First-principles data

We ran DD-RSH-CAM on P on F's site in rutile MgF2 [P42/mnm] (remark: a further charge may be stable) and found that its q_max (stable charge states) is 4 e and its lowest stable charge state is -2 e.

When aluminum incorporated on the arsenic sublattice in alpha-As2Se3 (4e position, CN = 3 (Se), average neighbour distance 2.42 Å) is calculated with DD-RSH-CAM (remark: a further charge may be stable; a charge may not be stable), the q_max (stable charge states) is 0.00 e.

We ran r2SCAN with HSE06 band edges on an interstitial tantalum atom in zinc blende ZnSe (remark: a lower state may be missing; a further charge may be stable) and found that its q_max (stable charge states) is 3 e and its lowest stable charge state is 0.00 e.

When calcium incorporated on the silicon sublattice in 4H-SiC [No. 186] (at the 2a Wyckoff position with 4 C nearest neighbours, average distance 1.88 Å) is calculated with DD-RSH-CAM (remark: a charge may not be stable; a further charge may be stable), the q_max (stable charge states) is 1 e.